Computed values

crystal & space group & system & method & remark & result \\
\hline
HfMoSb4 & No. 8 & Bi_Sb (next to 3 Hf and 2 Mo), 1/32 substitution & rev-vdW-DF2 & doubtful: it includes the strain energy of another functional's geometry & substitution energy E_sub 0.55 eV \\
In4Se3S & No. 164 & V_Se× (site 1 of 3), pure-element reservoirs, 48-atom supercell & SevenNet-l3i5+D3(BJ) (machine-learned potential) & - & ΔEf 2.03 eV \\
Cu3In & I4/mmm & - & HSE06 hybrid DFT & - & electronic DOS in a window of about ±0.2 eV centered on the Fermi energy 0.219 states/eV per atom \\
CaZrMn4Si4 & No. 123 & - & GGA-PBEsol & doubtful: the average over energy may be far from the value at the Fermi level itself, and can even change the other way & spin polarisation in the vicinity of the Fermi level 3.52 % \\
In3AlN3P & No. 8 & (010) surface plane, 10.7 Å thick film & GGA-PBEsol & - & theoretical band gap 0.40 eV \\
Sc3RuCo2Sn3 & No. 189 & Bi_Sn, 1/9 substitution & HSE06 hybrid DFT & doubtful: it includes the strain energy of another functional's geometry & substitution energy E_sub -1.18 eV \\
ZnHg2In3P3S3 & No. 8 & - & PET-MAD-S 1.6+D3(BJ) (machine-learned potential) & - & bulk modulus K 64 GPa \\
Sn3Se4 & No. 12 & - & GGA-PBEsol & - & frequency of the lowest Γ-point optical mode (negative values denote imaginary frequencies) 52.24 cm⁻¹ \\
WAlO4 & No. 12 & B_O (site 2 of 3), 1/24 substitution & BEEF-vdW & - & total magnetization of the cell 1 μB; largest local spin magnetic moment μ_spin 0.686 μB \\
Nb2WMo2S10 & No. 8 & two-dimensional structure, 2 layers thick & r2SCAN+D3(BJ)-ATM & - & work function φ 6.07 eV \\
MgScIrNi & No. 216 & - & GGA-PBEsol & - & C44 80.00 GPa; Poisson's ratio (Voigt–Reuss–Hill average) 0.341; speed of sound (longitudinal, polycrystalline) 4.786 km s⁻¹; speed of sound (shear waves, polycrystal) 2.351 km s⁻¹; θD^el 318.9 K \\
IrPt8 & I4/mmm & (110) surface, 17.6 Å film & r2SCAN meta-GGA & - & work function φ 5.68 eV \\
Cr2Co3Ni3S8 & No. 22 & - & PET-OMat-S (machine-learned potential) & - & bulk modulus K 55 GPa \\
Ca5Ga2N4 & No. 14 & Sc_Ca (site 3 of 3), 1/20 substitution & GGA-PBEsol & doubtful: the moment doesn't fit the electron count, so bands are partly filled on this k-mesh & total magnetization of the cell 1.341 μB; largest local spin magnetic moment μ_spin 0.044 μB \\
In2Ga2S3Te3 & - & Se_S (site 1 of 3) in a sheet, 1/6 substitution & r2SCAN meta-GGA & - & lattice parameter a 3.953 Å; lattice constant b 6.695 Å; height difference Δz between the highest and lowest atoms 8.156 Å; ⟨d⟩ from the doped site to its 3 NNs 2.506 Å; relative change in area per atom 0.782 % \\
1T-titanium ditelluride & - & Bi_Ti, 1/9 substitution & PET-MAD-S 1.6 (machine-learned potential) & doubtful: it includes the strain energy of another functional's geometry & substitution energy E_sub 2.60 eV \\
potassium tribromide & No. 166 & (10-10) surface plane, 10.7 Å thick film & HISS & - & theoretical direct gap Eg,dir 3.532 eV \\
MnP-type vanadium monosulfide & - & (110) surface plane, 6.9 Å thick film & PET-OMat-S (machine-learned potential) & - & surface energy γ 1.10 J m⁻² \\
IrPd2Te6 & No. 162 & - & GGA-PBEsol & - & electronic DOS in a window of about ±0.2 eV centered on the Fermi energy 0.403 states/eV per atom; G_Hill 31.57 GPa; VRH-averaged elastic modulus E 82.02 GPa; C11 131.8 GPa; C12 59.45 GPa; C13 43.86 GPa \\
CaPdSn2 & No. 63 & - & r2SCAN meta-GGA & - & formation energy -0.69 eV atom⁻¹ \\
RbSbF3Br & No. 2 & - & HISS & - & theoretical maximum gap around the Fermi energy 5.255 eV; theoretical HOMO-LUMO gap 5.255 eV \\
YRhZn & No. 189 & (10-10) surface plane, 12.2 Å thick film & MS-PBEl & doubtful & electronic DOS in a window of about ±0.2 eV centered on the Fermi energy 0.386 states/eV per atom \\
InGeTe3 & - & sheet & r2SCAN meta-GGA & - & E_vac − E_CBM 4.27 eV \\
NaGeP & No. 186 & (10-10) surface plane, 12.5 Å thick film & GGA-PBEsol & - & E_vac − E_CBM 3.75 eV \\